First-principles data

Calculations on a neutral S vacancy (site 2 of 3) in W2S3Te (P2/m) (24-atom cell) with DD-r²SCANH yield a calculated widest band gap in the vicinity of the Fermi level of 0.702 eV and a calculated HOMO-LUMO gap of 0.702 eV.